Calculated properties

crystal, space group, method, remark, result
Cu2GaAlSeS3, No. 1, PBEsol, -, "hole effective mass (harmonic mean over directions) 0.406 m_0; Hill shear modulus 35.22 GPa; isotropic Young's modulus in the Voigt–Reuss–Hill (VRH) scheme 92.81 GPa; maximum zone-centre vibrational frequency of the computational cell 426.6 1/cm; E_mix (ref. Cu2GaAlSe4 and Cu2GaAlS4, both I-4) 4.503 meV atom⁻¹; Poisson's ratio (Voigt–Reuss–Hill average) 0.318"
Hf2ZrPtS8, No. 12, mTASK, -, hole effective mass (harmonic mean over directions) 0.820 m_0
CsBeBr3, No. 36, PBEsol, -, hole effective mass (harmonic mean over directions) 1.560 m_0
MgAg2SnS4, I-42m, r²SCAN+D3(BJ), -, hole effective mass (harmonic mean over directions) 0.469 m_0
half-Heusler VCoGe, -, LDA, doubtful, hole effective mass (harmonic mean over directions) 0.688 m_0
Ge2SnS2Se, No. 156, HSEsol, doubtful, hole effective mass (harmonic mean over directions) 0.207 m_0
LiNbIrIn, No. 216, PBEsol, -, hole effective mass (harmonic mean over directions) 0.250 m_0; Hill shear modulus 76.26 GPa; isotropic Young's modulus in the Voigt–Reuss–Hill (VRH) scheme 199.0 GPa; elastic tensor component C11 234.3 GPa; elastic tensor component C12 137.8 GPa
Cu2InAlO4, No. 12, PBEsol, doubtful, hole effective mass (harmonic mean over directions) 3.116 m_0
Li2TiO3, No. 44, optB88-vdW, -, hole effective mass (harmonic mean over directions) 1.488 m_0
YLu2F3Br6, No. 12, r²SCAN+D3(BJ), -, "hole effective mass (harmonic mean over directions) 1.752 m_0; maximum zone-centre vibrational frequency of the computational cell 521.9 1/cm; E_mix (ref. YFBr2 and LuFBr2, both Immm) 0.094 meV atom⁻¹"
K2LaAgI6, No. 164, HSE06, doubtful, hole effective mass (harmonic mean over directions) 1.255 m_0
BiSb3O6, No. 7, PBEsol, -, "hole effective mass (harmonic mean over directions) 0.862 m_0; Hill shear modulus 24.90 GPa; isotropic Young's modulus in the Voigt–Reuss–Hill (VRH) scheme 58.03 GPa; maximum zone-centre vibrational frequency of the computational cell 638.6 1/cm; E_mix (ref. Bi2O3 and Sb2O3, both Pccn) -4.894 meV atom⁻¹; Poisson's ratio (Voigt–Reuss–Hill average) 0.165"
YAl2Ga2N5, No. 160, MGGAC, -, hole effective mass (harmonic mean over directions) 0.767 m_0
Pb4SSeTe2, No. 166, v2-sregTM, doubtful, hole effective mass (harmonic mean over directions) 0.144 m_0
K5AuO2Se, No. 123, PBEsol, doubtful, hole effective mass (harmonic mean over directions) 2.048 m_0
Y2AlInBr8, P-1, v2-sregTM, -, hole effective mass (harmonic mean over directions) 0.650 m_0